rutile-structured TiO2 with 2 yttrium substituted for titanium and 1 missing oxygen atom per 8 formula units, epitaxial (110) film at +2% biaxial strain, lowest in energy of the configurations tested, Imm2, referred to ideal rutile axes, a ≤ b, mechanically clamped monodomain at 0 K by r2SCAN+rVV10 with PBEsol's Born charges and ε∞ (remark: this method missed its lab check; for one orientation of the dopants; r2SCAN+rVV10 missed a lab check of how strain shifts anatase's soft mode; undoped rutile TiO2 comes out much too soft) → P_ind normal to the film (E = 1 MV/cm, softer sense) 1.15 μC cm⁻², ESD (1 MV/cm, field normal to film, softer sense) 0.57 J/cm³
TiCl4 adsorbed on bare diamond(100), with symmetric dimers (2×1), coverage 0.99 per nm², intact by r2SCAN+rVV10 (remark: partly dissociated, with a bond stretched by over 18%) → surface preparation energy (distortion to the adsorption geometry) 1.72 eV, adsorbate deformation energy 4.13 eV, adsorbate-surface interaction energy E_int at the adsorbed geometry -7.66 eV, E_ads,nl (nonlocal dispersion part of the adsorption energy) -0.67 eV, zero-point vibrational energy difference upon adsorption 0.04 eV, highest adsorbate harmonic frequency 421 cm⁻¹
Ta replacing one W atom in an isolated Janus WSSe monolayer of 2H type by r2SCAN+rVV10 → thermodynamically stable charge state with the Fermi level at mid-gap -1 e
vapor-phase ligand metathesis of In(CH3)3 with AlH(CH3)2 giving InH(CH3)2 and Al(CH3)3 by ωB97X-D3(BJ) → entropy change of the reaction at 298 K and 1 bar -13.6 J/(mol K), ΔZPVE from reactants to products -0.9 kJ mol⁻¹
Σ57 (227)[1-10] symmetric tilt grain boundary in CsCl-type RhAl by DFT (PBEsol) (remark: not checked against measurements) → W_sep 3.61 J/m^2
the gas-phase reaction Al(N(CH3)2)2(dmap) → Al(CH3N(CH2)CH2CH(CH3)O)(N(CH3)2) + HN(CH3)2, dmap: 1-dimethylamino-2-propoxide by PBE0-D3(BJ) → TS imaginary mode frequency (absolute value) 465 cm⁻¹, carbon-hydrogen distance in the activated complex (bond being broken) 1.69 Å, aluminum-nitrogen distance in the activated complex (bond being broken) 1.959 Å, length of the forming N-H bond in the transition state 1.151 Å
surface decomposition of SiClI* to SiCl* + I* on the Si termination of tetragonal-phase WSi2(112) by rev-vdW-DF2 (remark: not checked against measurements) → reaction energy with each species adsorbed separately -0.26 eV
rhombohedral GaInZnO4 (space group R3m, No. 160), vacancy on Ga's site, ordered structure, -3 charge state, defect concentration 1×10²⁰ cm⁻³, 300 K, RTA, electron-phonon scattering neglected by PBEsol (partly with r2SCAN force constants) + T-matrix and Boltzmann transport (remark: the same calculation in r2SCAN missed its lab check on dopants that give free carriers; the defect's scattering is probably a little low; the real, disordered material conducts heat much less well; a lower structure may have been missed; this charge state may not be the stable one) → phonon frequency at 50% thermal conductivity accumulation 1.3 THz, phonon mean free path ℓ at which the normalised accumulated κ is 50% 230 nm
SiMe3(NMe2) adsorbed on α-cristobalite SiO2(101) with 4.9 Si-CH3 per nm², molecular adsorption, coverage 0.61 nm⁻² by HSE06-D3//r2SCAN+rVV10 (remark: not checked against measurements) → adsorption energy (negative if bound) -0.50 eV
an isolated pair of neutral Os and Pt atoms, lowest electronic state found, spin-unrestricted by scalar-relativistic Hartree-Fock (remark: unlike r2SCAN's) → 2M_S at R = 0.6 Å 4, 2M_S at R = 1.3 Å 2, 2M_S at R = 1.6 Å 2, 2M_S at R = 2 Å 6, 2M_S at R = 2.2 Å 6
hydroxylated (001) surface of monoclinic HfO2 with 7.6 bridging OH groups per nm², Cl atom (in ClMoO2; bonded to Mo; accepting an H bond from O) of the adsorbed product of the step O-H* + MoO2Cl2 → O-MoO2Cl* + HCl, surface coverage 0.95 nm⁻² by r2SCAN ΔSCF on r2SCAN+rVV10 geometries (remark: its lab check passed, but had no case like this; the product may have lower forms) → Cl 2p3/2 binding energy (referenced to the vacuum level of the adsorbate-free surface, calibrated to one measured line) 203.67 eV
a-InGaZnO (In:Ga:Zn = 1:3:2), Zn atom (neighbours O at 1.90, 1.94, 2.02 and 2.15 Å; nearest metal Zn at 2.78 Å; 1.58 Å from the defect) at an O vacancy (charge +1; the missing O was bonded to 2 Ga and 2 Zn; nearest metals Zn at 1.6 Å, Ga at 1.8 Å, Ga at 2.3 Å, Zn at 2.4 Å and Ga at 3.4 Å) by LAK on r2SCAN geometries (remark: a learned potential made the glass; this form is never the stable one in HSE06) → integrated s spin density within the atom's PAW sphere 0.010 electrons, np↑ − np↓ within the atomic PAW sphere 0.016 electrons, d component of the site-projected spin magnetisation (PAW sphere) 0.015 electrons